Crystal; Case; Method; Remark; Relaxation volume (charge +1, Fermi level at the valence band top) [Å³]; Relaxation volume (charge +1, Fermi level at the conduction band bottom) [Å³]; Slope of the formation energy with tensile biaxial strain in the (001) plane (charge +1, Fermi level at the valence band top) [meV/%]; Slope of the formation energy with tensile strain under uniaxial stress along [100] (charge +1, Fermi level at the valence band top) [meV/%]
m-hafnium(IV) oxide; V_O-Y_Hf pair, in its lowest form at each charge; DFT-r2SCAN; not checked against measurements; 5.0; 5.9; -66; -6